Simulation summary

[HSE06 + SOC] monoclinic LaBi3S6 (P21/m, no. 11): intrinsic conductivity per unit relaxation time (σ/τ) along the best-conducting principal axis at T = 900 K = 0.0029 ×10¹⁸ per Ω m s, intrinsic conductivity per relaxation time σ/τ at 900 K along the second most conductive axis = 0.0023 ×10¹⁸ per Ω m s, undoped electrical conductivity over relaxation time along the third principal axis at 900 K = 0.0017 ×10¹⁸ per Ω m s
[DFT (r2SCAN)] orthorhombic YNiSi3 (Cmmm, no. 65): phonon energy at which the cumulative resistivity at 77 K reaches 50% of its total = 15 meV
[DFT (r2SCAN)] tetragonal La2MgO4 (I4/mmm, no. 139): electronic contribution to the dielectric constant = 4.52, ionic part of the relative permittivity = 41.0, index of refraction = 2.13, birefringence = 0.114, reflectance in the transparent region below the gap = 0.130, optical polarizability = 12.2 Å³ per formula unit
[DFT (r2SCAN)] orthorhombic SrCuScSe2S (Cmcm, no. 63): highest polar longitudinal optical phonon frequency = 309 cm^-1
[DFT (r2SCAN)] trigonal BiInTeO6 (P-31c, no. 163) (remark: without LO-TO splitting): highest-frequency Γ mode without LO–TO splitting = 689 cm^-1
[HSE06 + SOC] SrTi2O5 (Cmcm), holes: thermopower at 900 K for a doping level of 1e+18 cm⁻³ = 753 uV/K, thermopower at 900 K for a doping level of 1e+19 cm⁻³ = 555 uV/K, thermopower at 900 K for a doping level of 1e+20 cm⁻³ = 357 uV/K, thermopower at 900 K for a doping level of 1e+21 cm⁻³ = 170 uV/K
[DFT (r2SCAN)] YNiAl (P-62m): relative increase in electrical resistivity with temperature at room temperature = 0.36 % per K, ρ(77 K) = 6.4 μΩ cm, ρ_wire (8 nm, 300 K, best of three axes) = 28 μΩ cm, electronic mean free path λ at room temperature weighted by contribution to the current = 3.5 nm, τ_Drude (300 K) = 7.5 fs, electronic thermal conductivity from the Wiedemann–Franz law at room temperature = 19 W/m-K
[r2SCAN+rVV10] orthorhombic Y2Se3 (Fddd, no. 70): wavenumber shift per unit pressure of the highest-lying mode = 4.0 cm-1/GPa, Grüneisen constant of the highest-frequency vibration = 0.78, minimum Grüneisen coefficient of vibrational modes with wavenumbers of at least 50 cm-1 = 0.2, bulk modulus of elasticity = 46 GPa
[r2SCAN + SOC] tetragonal Cu2ZnO4 (I41/amd, no. 141), free carriers (electrons) (remark: The undoped crystal's own electrons and holes change the coefficient by 10 μV/K or more up to 10¹⁹ per cm³ at 600 K and up to 10²⁰ at 900 K, and the second set's often at heavier doping and lower temperature too. Those values hang on the gap, and on giving electrons and holes the same relaxation time. r2SCAN usually makes a gap too narrow. HSE06 gives these bands a gap of 2.26 eV): thermopower at 600 K for a doping level of 1e+18 cm⁻³ = -308 uV/K, thermopower at 600 K for a doping level of 1e+19 cm⁻³ = -544 uV/K, thermopower at 600 K for a doping level of 1e+20 cm⁻³ = -397 uV/K, thermopower at 600 K for a doping level of 1e+21 cm⁻³ = -204 uV/K
[r2SCAN + SOC] monoclinic IrBiP (P21/c, no. 14), p-type transport (remark: The undoped crystal's own electrons and holes change the coefficient by 10 μV/K or more up to 10¹⁸ per cm³ at 300 K, up to 10¹⁹ at 600 K and up to 10²⁰ at 900 K, and the second set's often at heavier doping and lower temperature too. Those values, of which some even have their sign reversed, hang on the gap, and on giving electrons and holes the same relaxation time. r2SCAN usually makes a gap too narrow. HSE06 gives these bands a gap of 0.44 eV): peak thermoelectric power factor per relaxation time at room temperature = 15 ×10¹⁰ W/(m K² s), peak thermoelectric power factor per relaxation time at 600 K = 35 ×10¹⁰ W/(m K² s), peak thermoelectric power factor per relaxation time at 900 K = 53 ×10¹⁰ W/(m K² s)
[r2SCAN+U] triclinic Ag2CoAlF7 (P-1, no. 2): mean atomic volume = 12.6 A^3/atom
[DFT (r2SCAN)] monoclinic Cu3In2(PO4)4 (P21/c, no. 14), calculated at 600 K: lattice thermal conductivity along the a axis within a single 100 nm grain = 1.6 W/m-K, lattice thermal conductivity along the b axis within a single 100 nm grain = 2.0 W/m-K, intragrain lattice thermal conductivity along c for a grain size of 100 nm = 1.8 W/m-K
[r2SCAN+rVV10] triclinic NaBrO2·3H2O (P-1, no. 2): root-mean-square displacement of bromine atoms along a at 298 K = 0.198 angstrom, RMS atomic displacement (Br, b axis, 298 K) = 0.225 angstrom, root-mean-square displacement of bromine along the c axis at 298 K = 0.167 angstrom, root-mean-square displacement of oxygen atoms along a at 298 K = 0.178 angstrom, RMS atomic displacement (O, b axis, 298 K) = 0.163 angstrom, root-mean-square displacement of oxygen along the c axis at 298 K = 0.174 angstrom
[r2SCAN and HSE06] rhombohedral La6RhO12 (R-3, no. 148): highest polar longitudinal optical phonon frequency = 614 cm^-1
[DFT (r2SCAN)] triclinic Na2Te4O9 (P-1, no. 2): εs = 17.7
[DFT (r2SCAN)] Cr3C2 (Pnma): ΔEf = 0.00 eV atom⁻¹ [lab value: formation enthalpy -21.01 kcal/mol (orthorhombic)]
[r2SCAN+rVV10] orthorhombic MgHg2S3 (Imm2, no. 44): F_vib including zero-point energy at 50 K = 32 meV atom⁻¹, F_vib including zero-point energy at 100 K = 25 meV atom⁻¹, F_vib including zero-point energy at 200 K = 1 meV atom⁻¹, F_vib including zero-point energy at 298 K = -34 meV atom⁻¹, F_vib including zero-point energy at 600 K = -182 meV atom⁻¹, F_vib including zero-point energy at 1000 K = -438 meV atom⁻¹
[DFT (r2SCAN)] pseudolyonsite (Cu3V2O8): cv at 298 K = 0.574 J g⁻¹ K⁻¹
[DFT (r2SCAN)] Ca12Be17O29 (F-43m): Ca root mean square displacement (1D RMSD) at 298 K = 0.073 angstrom, Be root mean square displacement (1D RMSD) at 298 K = 0.078 angstrom, O root mean square displacement (1D RMSD) at 298 K = 0.076 angstrom
[DFT (r2SCAN)] cubic Ti6Ga2O (Fm-3m, no. 225): Ti root mean square displacement (1D RMSD) at 0 K = 0.042 angstrom, Ga root mean square displacement (1D RMSD) at 0 K = 0.040 angstrom, O root mean square displacement (1D RMSD) at 0 K = 0.053 angstrom
[r2SCAN+U] hexagonal KMn(CO3)F (P-6c2, no. 188): average self-force constant of K = 44 N/m, average self-force constant of Mn = 157 N/m, average self-force constant of C = 902 N/m, average self-force constant of O = 392 N/m, average self-force constant of F = 68 N/m
[r2SCAN + SOC] HgCdTe2 (R3m), electrons (remark: The undoped crystal's own electrons and holes change the coefficient by 10 μV/K or more up to 10¹⁸ per cm³ at 600 K and up to 10¹⁹ at 900 K, and the second set's often at heavier doping and lower temperature too. Those values hang on the gap, and on giving electrons and holes the same relaxation time. r2SCAN can close a real gap. HSE06 gives these bands a gap of 0.32 eV): thermopower at 600 K for a doping level of 1e+18 cm⁻³ = -80 uV/K, thermopower at 600 K for a doping level of 1e+19 cm⁻³ = -79 uV/K
[r2SCAN+U+rVV10] NH4Fe(HCO2)Cl2 (C2/c): energy above the ground-state hull = 47 meV atom⁻¹, theoretical density = 2.22 g/cc
[DFT (r2SCAN)] triclinic Li4P4O8N4H4·4H2O (P-1, no. 2): highest polar longitudinal optical phonon frequency = 3560 cm^-1